Calculated properties

Calculations on a Sb atom occupying a Pt lattice site (site 2 of 2) in zirconium tantalum platinum selenide ZrTa$_{2}$Pt$_{2}$Se$_{10}$ (space group P3m1) (1-in-6 replacement) with PBEsol yield a density of states within about 0.4 eV of the Fermi level of 0.364 states/eV per atom.
With WC, we obtain for a Cu atom occupying a Mg lattice site (site 1 of 4) in Ca-Mg-La compound Ca$_{3}$Mg$_{8}$La (space group R3m) (1-in-32 replacement) a density of states within about 0.4 eV of the Fermi level of 0.748 states/eV per atom.
With r2SCAN-L, we obtain for Ga2B3N3As2 (space group Cm) a density of states within about 0.4 eV of the Fermi level of 0.154 states/eV per atom.
With vdW-DF-cx, we obtain for an In atom occupying an Au lattice site in Cu-Au-Sn compound CuAuSn (space group I4/mmm) (1-in-10 replacement) a density of states within about 0.4 eV of the Fermi level of 0.316 states/eV per atom.
Calculations on a neutral vacant Hf site in Hf-Ti-Zn-Ga compound HfTiZnGa (space group I$\bar{4}$m2) (supercell of 32 atoms) with PBEsol yield a density of states within about 0.4 eV of the Fermi level of 0.788 states/eV per atom.
With mBEEF, we obtain for the Zn-In compound Zn$_{2}$In$_{3}$ (space group P6$_{3}$/mmc) a density of states within about 0.4 eV of the Fermi level of 0.355 states/eV per atom.
Calculations on a neutral Ag-on-Co antisite in Co-Ag-Al compound Co$_{2}$AgAl$_{4}$ (space group R$\bar{3}$m) (supercell of 28 atoms) with MS0 yield a density of states within about 0.4 eV of the Fermi level of 0.391 states/eV per atom, a spin polarisation near the Fermi level of -13.55 %, a net spin moment of the cell of 5.743 μB and a largest spin moment on one atom of 0.974 μB.
Calculations on a neutral Ti-on-Al antisite in L10 TiAl (supercell of 32 atoms) with r2SCAN yield a density of states within about 0.4 eV of the Fermi level of 0.875 states/eV per atom.
With HSE06, we obtain for an Al atom occupying a Si lattice site in Ni$_{6}$SiS$_{2}$ (space group I4mm) (1-in-4 replacement) a density of states within about 0.4 eV of the Fermi level of 0.368 states/eV per atom.
With r2SCAN+rVV10, we obtain for the silver indium tin telluride Ag$_{2}$InSnTe$_{4}$ (space group I$\bar{4}$2m) a density of states within about 0.4 eV of the Fermi level of 0.263 states/eV per atom.
With optB88-vdW, we obtain for a neutral Mg-on-Pd antisite in Mg-Pd compound Mg$_{3}$Pd (space group P6$_{3}$cm) (supercell of 24 atoms) a density of states within about 0.4 eV of the Fermi level of 0.401 states/eV per atom.
Calculations on a Ba atom occupying a Sr lattice site (9-fold site) in strontium copper oxide Sr$_{3}$Cu$_{2}$O$_{7}$ (space group I4/mmm) (1-in-12 replacement) with TM yield a density of states within about 0.4 eV of the Fermi level of 0.537 states/eV per atom.
Calculations on Zr$_{6}$B$_{2}$CS$_{3}$ (space group P$\bar{1}$) with r2SCAN yield a density of states within about 0.4 eV of the Fermi level of 0.313 states/eV per atom.
Calculations on ScRh6Ga5 (space group Cmmm) with HSE06 yield a density of states within about 0.4 eV of the Fermi level of 0.243 states/eV per atom.
Calculations on a Fe atom occupying a Rh lattice site in Mg-Rh-Pt-Al compound MgRhPtAl (space group F$\bar{4}$3m) (1-in-8 replacement) with PBEsol (remark: doubtful) yield a density of states within about 0.4 eV of the Fermi level of 0.374 states/eV per atom.
Calculations on a neutral Ba vacancy in Ba6Pt2Au (space group P-31m) (27-atom cell) with r2SCAN+D3(BJ) (remark: doubtful) yield a density of states within about 0.4 eV of the Fermi level of 0.612 states/eV per atom.